formula; symmetry; functional; result
LaSr₂Ge₆; P6/mmm; r2SCAN meta-GGA; "magnitude of e²qQ/h at the La site 4.21 MHz; highest pure quadrupole resonance frequency of lanthanum 0.902 MHz; electric field gradient Vzz at Ge -7.98 ×10²¹ V/m²; Ge quadrupolar asymmetry parameter ηQ 0.03; magnitude of e²qQ/h at the Ge site 37.8 MHz; highest pure quadrupole resonance frequency of germanium 6.31 MHz"
Zr2Fe3Ge; P63/mmc; r2SCAN meta-GGA; "elastic modulus c11 290 GPa; elastic modulus c12 72.4 GPa; elastic modulus c13 60.1 GPa; elastic modulus c33 258 GPa; elastic modulus c44 69.3 GPa"